Computed values

| compound | space group | functional | remark | mixing energy relative to Sc2SeTe and Sc2SeO in the R-3m structure [meV per atom] |
|---|---|---|---|---|
| Sc6Se3Te2O | C2/m | DFT (LDA) | doubtful: it includes the strain energy of another functional's geometry | 100.3 |